Simulation summary

Within EV93, Co4PtNi2 (R3m) is found to have a density of states within about 0.2 eV of the Fermi energy of 1.148 states/eV per atom, a spin polarization near the Fermi level of -74.30 % and a maximum atom-resolved spin moment of 1.861 Bohr magnetons.
Sr3MgIn (Cmcm, No. 63) was studied in r2SCAN+SOC, where its density of states within about 0.2 eV of the Fermi energy equals 0.636 states/eV per atom.
TiMoAl2 (Imm2, No. 44) was studied in HSE03 (remark: doubtful: the average over energy may be far from the value at the Fermi level itself, and can even change the other way), where its density of states within about 0.2 eV of the Fermi energy equals 0.523 states/eV per atom.
the (110) CoPtZn2 surface (Fm-3m, No. 225) (4.2 Å thin film) was studied in hybrid DFT (HSE06), where its density of states within about 0.2 eV of the Fermi energy equals 0.292 states/eV per atom, its spin polarization near the Fermi level equals 4.88 % and its maximum atom-resolved spin moment equals 1.997 Bohr magnetons.
Within DFT (r2SCAN), Ti4C2O (C2/m, No. 12) is found to have a density of states within about 0.2 eV of the Fermi energy of 0.387 states/eV per atom.
Within DFT (r2SCAN), the (010) Nb2Te3 surface (P21/m, No. 11) (7.2 Å thin film) is found to have a density of states within about 0.2 eV of the Fermi energy of 0.576 states/eV per atom.
Within r2SCAN+SOC, Y2InP (R-3m, No. 166) is found to have a density of states within about 0.2 eV of the Fermi energy of 0.428 states/eV per atom and an average vF of 5.571 10⁵ m/s.
Within rMGGAC, half-Heusler MgPdSb is found to have a density of states within about 0.2 eV of the Fermi energy of 0.398 states/eV per atom and an average vF of 8.414 10⁵ m/s.
the (10-10) Pt2PdSn6 surface (P-3m1, No. 164) (3.9 Å thin film) was studied in DFT (r2SCAN), where its density of states within about 0.2 eV of the Fermi energy equals 0.415 states/eV per atom.
The (100) surface of YPt3P (I4mm) (7.9 Å film) was studied in DFT (PBEsol), where its density of states within about 0.2 eV of the Fermi energy equals 0.514 states/eV per atom.
A (100)-oriented film of TiNiSi2 (thickness t ≈ 11 Å (ordered-cell indices)) was studied in hybrid DFT (HSE06), where its density of states within about 0.2 eV of the Fermi energy equals 0.470 states/eV per atom.
the (001) Hf2IrPd surface (Cmcm, No. 63) (8.6 Å thin film) was studied in N12, where its density of states within about 0.2 eV of the Fermi energy equals 0.720 states/eV per atom.
the (10-10) SrAgCu2Sb2 surface (P-3m1, No. 164) (3.8 Å thin film) was studied in DFT (PBEsol), where its density of states within about 0.2 eV of the Fermi energy equals 0.452 states/eV per atom.
The (11-20) surface of La3BiS2 (P-3m1) (6.4 Å film) was studied in LDA (VWN), where its density of states within about 0.2 eV of the Fermi energy equals 0.514 states/eV per atom.
the (001) Ti6CO2 surface (Pnnm, No. 58) (13.3 Å thin film) was studied in HISS, where its density of states within about 0.2 eV of the Fermi energy equals 0.393 states/eV per atom.
the (100) MgY2Cu2 surface (P4/mbm, No. 127) (11.4 Å thin film) was studied in SCAN+rVV10 (remark: doubtful), where its density of states within about 0.2 eV of the Fermi energy equals 0.781 states/eV per atom.